Simulation summary

Crystal & Space group & Theory & Remark & Highest phonon wavenumber at q = 0 (without LO–TO splitting) [cm-1] \\
\hline
Li2HgSiSe4 & I-4, tetragonal & r²SCAN & without LO-TO splitting & 407 \\
MgI2 & R-3m, rhombohedral & rev-vdW-DF2 & without LO-TO splitting & 259 \\